Simulation summary

## uranium monoxide [R-3m, No. 166]
r2SCAN+U results
theoretical energy band gap: 0.00 eV

## Cu2PdO3 [C2/c]
r²SCAN results
theoretical energy band gap: 0.55 eV

## Rb2ZnSiS4 [I-42m]
HSE results
theoretical energy band gap: 4.54 eV

## FrBaSb [P4/nmm]
r2SCAN+rVV10 results
theoretical energy band gap: 1.21 eV

## Rb2PtS2 [Immm, No. 71]
GGA-PBE results
theoretical energy band gap: 1.18 eV

## SrZnHf2O6 [R3]
HSE results
theoretical energy band gap: 5.23 eV

## Pd6AlGe2 [P-62m]
GGA-PBE results
theoretical energy band gap: 0.00 eV

## Ba4Bi2O9 [P-3m1, No. 164]
HSE results
theoretical energy band gap: 1.57 eV

## ZnAlPSe [Pmn21]
DD-RSH-CAM with spin-orbit coupling results
theoretical energy band gap: 3.37 eV

## SrSnF6 [R-3, No. 148]
HSE results
theoretical energy band gap: 8.04 eV

## LaTeBr [P4/nmm, No. 129]
DD-r2SCANH with spin-orbit coupling results
theoretical energy band gap: 1.20 eV

## NaBiO2 [C2/c, No. 15]
G0W0 with spin-orbit coupling results
theoretical energy band gap: 2.52 eV

## CsTlHfO3 [I4mm, No. 107]
HSE results
theoretical energy band gap: 3.68 eV

## Ca2FeNbO6 [P2_1/c, No. 14]
r2SCAN+U results
theoretical energy band gap: 1.10 eV

## Cd2FeOCl5 [P2/m, No. 10]
r2SCAN+U results
theoretical energy band gap: 2.62 eV

## thallium tetrafluoroborate [Fm-3m, No. 225]
HSE results
theoretical energy band gap: 5.19 eV

## Si3O5F2 [Ama2, No. 40]
HSE results
theoretical energy band gap: 7.75 eV

## Au2CdSn7 [R3m, No. 160]
GGA-PBEsol results
theoretical energy band gap: 0.00 eV

## rubidium lead fluoride [R3c, No. 161]
r2SCAN+rVV10 results
theoretical energy band gap: 4.45 eV

## RbBaVS4 [P21/m]
GGA-PBE results
theoretical energy band gap: 1.59 eV

## LiMn2BO4 [I-42m, No. 121]
HSE results
theoretical energy band gap: 4.09 eV

## K2LiBO3 [C2, No. 5]
HSE results
theoretical energy band gap: 5.39 eV

## RbHgInF6 [Pmmm, No. 47]
HSE results
theoretical energy band gap: 3.73 eV

## Ag2ReO4 [I-42m, No. 121]
r²SCAN results
theoretical energy band gap: 2.84 eV

## RbCuS [P6_3/mmc, No. 194]
HSE results
theoretical energy band gap: 1.57 eV

## Sr2CoFeO6 [R-3m]
r²SCAN results
theoretical energy band gap: 0.00 eV

## EuIrAl4Si2 [P4/mmm, No. 123]
GGA-PBE results
theoretical energy band gap: 0.00 eV

## cesium hexafluorophosphate [Pa-3, No. 205]
DD-r2SCANH with spin-orbit coupling results
theoretical energy band gap: 14.58 eV

## Mg2SbN3 [Cm, No. 8]
HSE results
theoretical energy band gap: 1.84 eV

## KNbSe2 [P6_3/mmc, No. 194]
HSE results
theoretical energy band gap: 1.20 eV

## CsMg4Bi3 [P4/mmm, No. 123]
r2SCAN+rVV10 results
theoretical energy band gap: 0.92 eV

## TlAgS [P4/nmm, No. 129]
HSE results
theoretical energy band gap: 1.22 eV